Calculated properties

| compound | space group | functional | formation energy [eV per atom] |
|---|---|---|---|
| Pd9Cu2Bi | P4/mmm | r²SCAN | -0.11 |
| tetragonal IrCr₅ | P4/mmm | r²SCAN | 0.02 |
| cubic CuMoTiHf | F4̄3m | r²SCAN | -0.08 |
| tetragonal AlCuFe₂ | I4/mmm | r²SCAN | -0.14 |
| Cs2KCrF6 | Fm-3m | r2SCAN+U | -3.15 |
| rhombohedral Mn₂Se₃ | R3̄m | r2SCAN+rVV10 | -0.75 |
| tetragonal Pt₂TiMg | P4/mmm | r²SCAN | -0.97 |
| triclinic C₂₄H₂₂FeN₄O₂ | P1̄ | r2SCAN+rVV10 | -0.08 |
| hexagonal Sn₃Pt₂RuLa₃ | P6̄2m | r²SCAN | -1.01 |
| Cs3Sm2DySe6 | C2/m | r2SCAN+rVV10 | -2.04 |
| orthorhombic Zn₂Mg₅Sr | Immm | r²SCAN | -0.12 |
| LaVSi | P4/nmm | r²SCAN | -0.50 |
| ScMnRu2C | P4/mmm | r²SCAN | -0.33 |
| Cu2Au5Ga | I4/mmm | r²SCAN | -0.04 |
| trigonal TaPbSbO₆ | P3̄1c | r²SCAN | -2.11 |
| orthorhombic MnSr₂BaSe₄ | Cmcm | r2SCAN+rVV10 | -2.00 |
| orthorhombic Ag₂TbGdS₄ | Cmm2 | r²SCAN | -1.55 |
| monoclinic FeNb₂P | P2₁/m | r²SCAN | -0.58 |
| tetragonal Pd₄Ca₂Ge₃Sb | P4̄m2 | r²SCAN | -0.69 |
| Cr3RhN | Pm-3m | r²SCAN | -0.34 |
| monoclinic In₅Ni₂Ti₄ | P2/m | r²SCAN | -0.32 |
| orthorhombic Cu₄Si | Imma | r²SCAN | 0.01 |
| FrTlSb | C2/m | r2SCAN+rVV10 | -0.35 |
| orthorhombic Co₂ScB₄ | Immm | r²SCAN | -0.46 |